Task: estimate the r²SCAN+rVV10 result for a surface Ta atom (bonded to H and 10 Ta, and to N and Si of the adsorbate; 0.2 Å above the adsorbate-free surface's top heavy atom) beside reacted trisilylamine (split into H3NSi3 (on Ta) and 6 × H (on Ta)) on bare Ta(110) (coverage 0.81 per nm²) (remark: other products may be lower).
Answer: Ta–H bond length 2.06 angstrom, shortest Ta-Ta bond distance 2.88 angstrom, maximum Ta–Ta bond length 3.56 angstrom, Ta–N bond length to the adsorbate 2.28 angstrom and Ta–Si bond length to the adsorbate 2.72 angstrom